Simulation summary

Calculations on the reaction [C2H5O]* + Mo(PhEt)2 → [C2H5O]Mo(PhEt)* + PhEt (Mo(PhEt)2 = bis(ethylbenzene)molybdenum) at a full inhibitor layer of ethanol (bound by EtOH + OH* → C2H5O* + H2O; 5.4 per nm²) on a-Al₂O₃ (7.2 OH/nm²) (1.11 nm² cell, gas at 10 Pa) with transition-state theory on r2SCAN+rVV10 (remark: not checked against measurements; an unconfirmed saddle; crowded by its periodic images; one patch of a glass that a learned potential made; the separated products may be too high; the slab has a lower form; with estimated vibrations) yield a lg(r_net / s⁻¹) per site, competing pathways excluded, T = 150 °C of -26.9, a lg(r_net / s⁻¹) per site, competing pathways excluded, T = 250 °C of -22.2 and a lg(r_net / s⁻¹) per site, competing pathways excluded, T = 350 °C of -19.0.

With LAK ΔSCF on r2SCAN geometries, we obtain for a Ti atom (bonded to 6 N at 2.09 to 2.14 Å; 4.2 Å into the electrode from the electrode's outer plane) in a stack of HfO₂ (monoclinic, (010) orientation) between TiN(001) electrode layers (remark: atoms' shifts narrowly missed their lab check; one small model of the interface; the stack has a lower, rebuilt form) a Ti 2p3/2 XPS peak position in binding energy (EF = 0, calibrated to one measured peak) of 454.96 eV and a XPS binding-energy shift of Ti 2p referenced to the average line in the electrode's interior of -0.01 eV.

With PBE0-D3(BJ)//ωB97X-D3(BJ), we obtain for the electron-induced dipolar dissociation of gaseous MoClI into I⁻ and MoCl⁺ (remark: not checked against measurements) a thermochemical threshold at 0 K of 7.83 eV.

With LAK on r2SCAN geometries, we obtain for an O atom (bonded to 3 In and 1 Zn at 1.99 to 2.25 Å) in amorphous multicomponent oxide with In, Ga and Zn cations in a mole ratio of 5:1:3 (defect-free, quenched sample 4) (remark: such values missed their lab check; a learned potential made the glass) a ¹⁷O C_Q of -1.66 MHz.

With scalar-relativistic r2SCAN, we obtain for an isolated pair of neutral Fe atoms (lowest electronic state found) a HOMO energy at 0.6 Å of -4.61 eV, a HOMO energy at 0.7 Å of -4.32 eV, a HOMO energy at 0.8 Å of -4.45 eV, a HOMO energy at 0.9 Å of -3.57 eV, a HOMO energy at 1 Å of -3.63 eV and a HOMO energy at 1.1 Å of -3.71 eV.

With scalar-relativistic r2SCAN, we obtain for the isolated neutral Se–Pd diatomic system (lowest electronic state found, classical scattering by the repulsive part of the potential, Se striking Pd at rest, by laboratory energy) (remark: not checked against measurements) a nuclear stopping cross-section εn at an incident energy of 174 eV of 378 eV Å², a nuclear stopping cross-section εn at an incident energy of 523 eV of 745 eV Å², a nuclear stopping cross-section εn at an incident energy of 1742 eV of 1370 eV Å² and a nuclear stopping cross-section εn at an incident energy of 5226 eV of 2160 eV Å².

Calculations on an In atom (bonded to 5 O; to 6 O without the defect; 2.61 Å from the defect) at interstitial H (charge -1; as a hydroxyl; nearest metals Zn at 2.5 Å, In at 2.6 Å, Zn at 2.6 Å, In at 3.0 Å and Zn at 3.0 Å) in amorphous InGaZnO4 of low density (4.75 g/cm³) with HSE06 on r2SCAN geometries (remark: such values missed their lab check, which had only other elements; a learned potential made the glass; it may ionize in a larger cell; metals trap two of the electrons, and in HSE06 such forms are almost never as stable as charge +1) yield a ¹¹⁵In quadrupolar coupling constant C_Q of -259 MHz.

Calculations on Al/Pt(111) adlayer system with atomic Al (1.29 nm² cell) with r2SCAN+rVV10//rev-vdW-DF2 (remark: not checked against measurements) yield an integral formation energy per adsorbate at 0.8 nm⁻², Al(s) reference of -1.67 eV, an integral formation energy per adsorbate at 2.3 nm⁻², Al(s) reference of -1.55 eV, an integral formation energy per adsorbate at 4.7 nm⁻², Al(s) reference of -1.68 eV, an integral formation energy per adsorbate at 7.0 nm⁻², Al(s) reference of -1.45 eV, an integral formation energy per adsorbate at 9.3 nm⁻², Al(s) reference of -1.35 eV and an integral formation energy per adsorbate at 11.7 nm⁻², Al(s) reference of -1.25 eV.

Calculations on (cyclopentadienyl)tris(dimethylamido)hafnium adsorbed on a full inhibitor layer of butyl(dimethylamino)dimethylsilane (bound by SiMe2(nBu)(NMe2) + H* → SiC6H15* + C2H7N; 2.5 per nm²), less one molecule per cell, on a-HfO₂ (6.7 OH/nm²) (1.19 nm² cell) with optB88-vdW//r2SCAN+rVV10 (remark: not checked against measurements; one patch of a glass that a learned potential made) yield an adsorption energy for molecular (undissociated) adsorption, negative if favorable of -1.24 eV.

With PBE0-D3(BJ), we obtain for gaseous [Ir(CO)4]2 an electric dipole moment of 0.00 D, an E_HOMO of -6.61 eV, a calculated ε_LUMO − ε_HOMO of 4.43 eV, an E_ZPVE of 178.2 kJ/mol, a standard entropy S° at 298 K of 625 J/(mol K) and a harmonic frequency of the strongest IR band of 2131 1/cm.

Calculations on BaMg₂Ge₂ in I4/mmm (r2SCAN structure) with r2SCAN with spin–orbit coupling + Boltzmann transport with a constant mean free path (remark: the same calculation in r2SCAN missed its lab check; the mean Hall coefficient's sign depends on the scattering that is assumed) yield an ordinary low-field Hall coefficient RH for B ∥ a at 295 K (negative for electrons) of 2.40 ×10⁻¹⁰ m³/C, a low-field ordinary Hall coefficient RH at 295 K for B ∥ c of -2.44 ×10⁻¹⁰ m³/C and an ordinary RH at 295 K (low-field limit, directional average, negative if electron-like) of 0.791 ×10⁻¹⁰ m³/C.

With DFT-r2SCAN, we obtain for Fe on Ga's site next to S on N's site in wurtzite GaN in P63mc (charge +1, C3v symmetry, local vibrational mode: the highest of 2, mainly a stretch of Fe-S, in a phonon gap) a fraction of the mode's kinetic energy localized on the defect's S atom of 0.74, a fractional contribution to the mode kinetic energy from a Fe neighbour 2.26 Å away from the S of the defect of 0.14, a squared amplitude of the normalised mass-weighted eigenvector on a Ga atom 2.25 Å from the defect S, larger of 2 such values of 0.04, a lesser of the fractional contributions to the mode kinetic energy from the 2 Ga neighbours 2.25 Å away from the S of the defect of 0.02 and an angle of the mode eigenvector to the crystallographic c axis at the defect's sulfur atom of 7 deg.

Calculations on a Zn atom (bonded to 4 O at 1.98 to 2.16 Å) in amorphous In-Zn-O with In:Zn = 1:1 (defect-free, quenched sample 3) with r2SCAN with semicore states (remark: such values missed their lab check; a learned potential made the glass) yield a ⁶⁷Zn quadrupole coupling C_Q (eQV_zz/h) of 13.7 MHz.

With r2SCAN+rVV10, we obtain for the band of the rock of CH3 bonded to N (mixed with the antisymmetric deformation of CH3 bonded to N; the highest in wavenumber of 3 such; one mode per cell) at the reacting site after the step SiMe3(NMe2) → SiMe3* + NMe2* on bare Si(100), with buckled dimers (p(2×2)) (1.2 nm² cell) (remark: the product may have lower forms) a participation of the named motion in the band of 57 %.

Calculations on a C vacancy near the interface of SiO2 on 4H-SiC(11-20) (3.8 Å into the 4H-SiC from interface 2, at a site bonded to 4 Si) with TASK (remark: one site in one model; includes a wider rearrangement of the stack; the same calculation in HSE06 missed its lab check) yield a (+2/0) charge transition level above the VBM of 4H-SiC of 0.81 eV.

With HSE06 on r2SCAN+rVV10 geometries, we obtain for wurtzite-type ZnO with cadmium substituted on 8.33% of the cation sites (stress-free, one quasi-random Zn44Cd4O48 cell, uniform polarization reversal through the layered hexagonal structure) (remark: not checked against measurements) a ferroelectric switching energy barrier of 128.4 meV per formula unit.

Calculations on F₂/α-quartz SiO₂(0001), geminal silanol density 9.7 nm⁻² (coverage 0.70 per nm², intact) with r2SCAN+rVV10 (remark: at best metastable, as a reacted form is lower in r2SCAN+rVV10) yield a minimum nonbonded F(ads)···O(surf) distance of 2.60 angstrom and a largest change in F–F bond distance upon adsorption of 0.012 angstrom.

With rev-vdW-DF2, we obtain for the breakup of surface-bound CCHCHC into adsorbed CHCHC and a C adatom on the (111) face of iridium already carrying 3.9 oxygen atoms per square nanometer (1.03 nm² cell) (remark: not checked against measurements) a ΔEr (each adsorbed species calculated separately) of 0.88 eV.

Calculations on CH₃OH adsorbed on the Si-terminated TaSi₂(101̄2) surface with rev-vdW-DF2 (remark: this method missed its lab check) yield a chemisorption or physisorption energy (negative if bound) of -0.59 eV and a formation energy referenced to gas-phase CH₄, H₂O and H₂ of 0.58 eV.

With CCSD(T)//PBE0-D3(BJ), we obtain for the gas-phase reaction Se(vinyl)Cl → SeCl + vinyl (remark: not checked against measurements) a ΔH_diss(298 K) of the bond of 299.3 kJ/mol.

Calculations on the reaction Ni(CH2CHCH2)Cp(g) + 23 Al(CH3)2Cl(g) → NiAl3(s) + 17/2 AlCp(g) + 23/2 Al(CH3)Cl2(g) + 71/2 H2(g) with r2SCAN+rVV10//rev-vdW-DF2 (remark: this method missed its lab check, putting depositions too far uphill) yield a ΔEel for the reaction of 30.33 eV, a reaction Gibbs energy at 200 °C with all gaseous species at partial pressures of 1 bar of 11.43 eV, a reaction Gibbs energy at 300 °C with all gaseous species at partial pressures of 1 bar of 8.67 eV and a reaction Gibbs energy at 400 °C with all gaseous species at partial pressures of 1 bar of 5.85 eV.

Calculations on randomly placed interstitial H atoms in Ru in P6₃/mmc (3.1 per 100 lattice sites) with r2SCAN on PBEsol geometries yield a density of states at the Fermi level of 0.85 states/(eV atom).

Calculations on the hydrolytic scission of the Si–Si bond of the silicon model cluster Si(SiH₃)F₂-SiH₃ in water with assistance from ethylenediamine (EDA) (3 further explicit waters, etchant at 1 mol/L, associative path) with r2SCAN-D4/SMD//B3LYP-D4 (remark: this method missed its lab check) yield a maximum Gibbs energy rise from the reactants or any minimum to a later transition state at 25 °C of 35.4 kJ/mol and a log10 k (Eyring, per bond, k in s⁻¹, 25 °C, 1 M etchant) of 6.6.

With RPBE//r2SCAN+rVV10, we obtain for the ligand transfer O* + SOCl2 → O-SOCl* + Cl*, which hands Cl to a top Mg atom (originally bonded to 5 O) on pristine MgO(100) surface (1.41 nm² cell) (remark: not checked against measurements; the ligand ends on another atom) a reaction energy referenced to the separated reactants of -0.09 eV.